## amorphous indium zinc oxide with an atomic In:Zn ratio of 1:3, O atom (bonded to 2 In and 2 Zn; to 2 In and 1 Zn without the defect; 2.97 Å from the defect) at interstitial H (charge -1; as a hydroxyl; nearest metals Zn at 2.4 Å, Zn at 2.4 Å, In at 2.5 Å, In at 2.6 Å and Zn at 3.4 Å)
LAK on r2SCAN geometries results
remark: such values missed their lab check; a learned potential made the glass; it may ionize in a larger cell; metals trap two of the electrons, and in HSE06 such forms are almost never as stable as charge +1
quadrupole coupling C_Q of ¹⁷O: 3.95 MHz

## layered Ruddlesden-Popper perovskite Ba3Zr2O7, (001) film at +2% biaxial strain, space group Cmcm, the ideal Ruddlesden-Popper cell's axes a ≤ b, single domain at 0 K and fixed strain
DFT (LDA) results
remark: not checked against measurements; its symmetry isn't settled
mean static permittivity: 85.4
static permittivity normal to the film: 21.5
static permittivity along a: 117
static permittivity along b: 117
static permittivity along c: 21.5